First-principles data

Ge<sub>5</sub>Si<sub>2</sub>C in #156, -1.5% uniaxial strain along [11-20] by PBEsol -> atomic volume 19.2 Å3/atom
NbGe2Sb in P3m1 by MACE-MPA-0 (machine-learned potential) (remark: doubtful: it includes the strain energy of another functional's geometry) -> enthalpy of formation 0.24 eV per atom
silver chromium disulfide in #12, +1.2% biaxial strain in the (001) plane by PBEsol -> d<sub>max</sub> from S to its first coordination shell 2.362 Å, ε<sub>⊥</sub> (normal to the (001) plane) -1.328 %
GeSiN<sub>2</sub>O in #8 by PBEsol -> atomic volume 12.8 Å3/atom
HfTa<sub>2</sub>Ge<sub>6</sub> in #21, -3% biaxial strain in the (100) plane by r²SCAN -> electronic density of states near the Fermi level (within about 0.2 eV) 0.237 states/eV per atom, ΔE vs. the undeformed cell 40.29 meV per atom, half-trace of the in-plane stress tensor (compression negative) -13.65 GPa
VAu4 in I4/m, +1.2% biaxial strain in the (110) plane by PBE -> magnetic moment per atom 0.41 μB per atom [experimental value: unstrained VAu4 (I4/m): saturation moment per atom 0.2 μB (0 K, approximate value, ordered alloy)]
ordered YTa<sub>0.5</sub>Nb<sub>0.5</sub>O<sub>4</sub> in #3, at 8 GPa by r²SCAN -> unit cell dimension a 5.059 Å, cell parameter along the b axis 5.323 Å, c lattice constant 5.244 Å, mass per unit volume 6.850 g/cm³, mean NN distance 1.960 Å, minimum first-shell coordination distance d<sub>min</sub> of Nb 1.846 Å
RuFe2Pt in P4/mmm, +1% biaxial strain in the (001) plane by r²SCAN -> magnetic moment per atom 0.00 μB per atom
wurtzite beryllium oxide in #186, +2.4% biaxial strain in the (10-10) plane, other dimensions held by HSE06 -> calculated band-gap energy 8.92 eV [experimental value: unstrained BeO (wurtzite, P63mc): band gap 10.5 eV (approximate value)]
TiSTe, atomically thin sheet by CHGNet 0.3.0 (machine-learned potential) -> mean 2D Young's modulus 25.24 N/m
ordered CuSe<sub>0.5</sub>Te<sub>0.5</sub> in #187, -0.8% uniaxial strain along [0001] by LDA (remark: without LO-TO splitting) -> top zone-centre optical mode 204 1/cm
CuInW<sub>2</sub>O<sub>8</sub> in #3 by r²SCAN (remark: doubtful) -> electron band mass 2.07 m₀
NiLiSe<sub>2</sub>S<sub>2</sub> in #10 by PBE -> electronic density of states near the Fermi level (within about 0.2 eV) 0.585 states/eV per atom
Ru<sub>5</sub>Rh in #164, +2.4% biaxial strain in the (0001) plane by r²SCAN+rVV10 -> calculated band-gap energy 0.00 eV
YScSi<sub>2</sub>O<sub>7</sub> in #5 by PBEsol (remark: doubtful: it includes the strain energy of another functional's geometry) -> enthalpy of formation -3.30 eV per atom
YCd<sub>4</sub>AsO<sub>4</sub> in #123 by r²SCAN -> bulk modulus B<sub>0</sub> 96 GPa
CdNiVO4 in Cmcm by r²SCAN -> magnetic moment per atom 0.14 μB per atom
HfSnO<sub>4</sub> in #11, +1% biaxial strain in the (010) plane by PBEsol -> electron band mass 0.41 m₀
ZrNbCN in R3m by LDA -> atomic volume 11.3 Å3/atom
MoSiC2 in P63mc by PET-OMat-S (machine-learned potential) -> atomic volume 11.7 Å3/atom
LuVCd in #107 by r²SCAN (remark: not the ground state) -> electronic density of states near the Fermi level (within about 0.2 eV) 0.516 states/eV per atom, average Fermi velocity 2.620 10⁵ m/s, spin polarization near the Fermi level 2.90 %, maximum local spin moment 2.739 Bohr magnetons
Ni<sub>2</sub>InVO<sub>6</sub> in #146 by PBE+U -> atomic volume 10.9 Å3/atom
InGaSe2, sheet, -1.6% uniaxial strain in its plane, at right angles to a shortest lattice vector by PBE -> mean NN distance 2.579 Å, geometric thickness (center to center of the outermost atoms) 5.146 Å, minimum first-shell coordination distance d<sub>min</sub> of In 2.634 Å, d<sub>max</sub> from In to its first coordination shell 2.643 Å, in-plane lateral strain 0.440 %
Sr3AsSb in Pm-3m by PBEsol -> atomic volume 38.3 Å3/atom